DFT results

- scheelite-type BaMoO4 [I41/a], (001) surface: r2SCAN+rVV10 ΔΔE_ads(CO − H<sub>2</sub>O) at a metal/metalloid ion site 0.48 eV, CO adsorption energy at a metal or metalloid cation site -0.32 eV, H<sub>2</sub>O adsorption energy at a metal or metalloid cation site -0.79 eV
- GdFeO3-type VYO<sub>3</sub>, (121) slab: r2SCAN+U (remark: with the H2O split) ΔΔE_ads(CO − H<sub>2</sub>O) at a metal/metalloid ion site 0.99 eV